When ZnIrTe [F-43m] is calculated with r2SCAN+rVV10, the bulk modulus B is 140 GPa.
When Hf1 Li1 S2 [Fd3̄m] is calculated with DFT (r2SCAN), the bulk modulus B is 73 GPa.
We ran r2SCAN+rVV10 on Dy6 Hf1 Mg1 S14 Sc2 [Pm] and found that its bulk modulus B is 89 GPa.
We ran DFT (r2SCAN) on As1 Hf1 Si1 [P4/nmm] and found that its bulk modulus B is 131 GPa.
When Li2CuVSe2S2 [Pmm2] is calculated with DFT (r2SCAN), the bulk modulus B is 18 GPa.
We ran DFT (PBEsol) on LaInTe [P4/nmm] and found that its bulk modulus B is 53 GPa.
We ran DFT (r2SCAN) on In3 Ru1 [P4₂/mnm] and found that its bulk modulus B is 94 GPa.
When O5 Sb1 Si1 Tl1 [R3̄] is calculated with r2SCAN+rVV10, the bulk modulus B is 47 GPa.
We ran r2SCAN+rVV10 on P1 Te2 Ti2 [R3̄m] and found that its bulk modulus B is 45 GPa.
When As2 Ga1 Na1 Si3 [R3m] is calculated with DFT (r2SCAN), the bulk modulus B is 51 GPa.
When Mg3ScO4 [Pm-3m] is calculated with DFT (r2SCAN), the bulk modulus B is 151 GPa.
When Al2 Mg1 P4 Si1 [Pmc2₁] is calculated with r2SCAN+rVV10, the bulk modulus B is 86 GPa.
When L10 MnPd [P4/mmm] is calculated with DFT (r2SCAN), the bulk modulus B is 143 GPa.
When Rb3Au7 [Cmmm] is calculated with DFT (r2SCAN), the bulk modulus B is 55 GPa.
We ran r2SCAN+rVV10 on Ag4 Bi2 O5 [Pnna] and found that its bulk modulus B is 55 GPa.
When B2 Ge1 Re2 Sc3 [I4cm] is calculated with DFT (r2SCAN), the bulk modulus B is 162 GPa.